Calculated properties

crystal; system; method; Si-I distance at the transition state (a bond that the reaction forms) [Å]; Si-H distance at the transition state (a bond that the reaction forms) [Å]; scissile I–H bond length in the transition structure [Å]; scissile Si–Si bond length in the transition-state geometry [Å]; lower bound on the wavenumber of the unstable (imaginary) mode at the TS [1/cm]
Si(100)(2×1) with two H atoms per dimer (one on each Si); "etch step (*Si)2SiI2 + HI(g) → (*Si)SiI3 + *SiH (HI breaking the Si-Si back bond; once the site has reacted with 1 HI), 1.18 nm² cell"; r²SCAN+rVV10; 3.55; 1.80; 2.40; 2.91; 319